Q: What does DD-RSH-CAM give for an interstitial palladium atom (Pd_i) in sinoite (disilicon dinitride oxide) (remark: a lower state may be missing; less sure for a partly filled d or f shell; a charge may not be stable; the carriers may be the host's own; the host's gap may be too wide; this method missed its lab check)?
A: The (4−/2−) level relative to the valence band maximum is 7.92 eV and the (4−/2−) level's depth below the conduction band minimum is 0.19 eV.